Calculated properties

rhombohedral bismuth telluride, Ge dopant on a Te site (Ge_Te), on the 6c site with 3 Bi + 2 Te neighbours at a mean 3.36 Å; HSE06; Ge–Te nearest-neighbour bond length for charge +4: 2.69 Å; displacement of Ge from the lattice site in charge state +4: 2.14 Å; Ge–Bi nearest-neighbour bond length for charge -2: 2.87 Å; displacement of Ge from the lattice site in charge state -2: 0.26 Å